DFT results

| Crystal | Case | Functional | Remark | ΔH(298 K) relative to separated reactants [kJ mol⁻¹] |
|---|---|---|---|---|
| RuHCl(CO)3···AlH2Cl product complex formed by gas-phase ligand exchange between RuCl2(CO)3 and AlH3 | singlet | ωB97M-V//ωB97X-D3(BJ) | not checked against measurements | -369.1 |
| an intermediate of the gas-phase ligand exchange MoBr4 + BH3 → MoHBr3 + BH2Br | triplet, with both the old and the new bonds | PBE0-D3(BJ)//ωB97X-D3(BJ) (ωB97X-V for some structures) | not checked against measurements | -87.1 |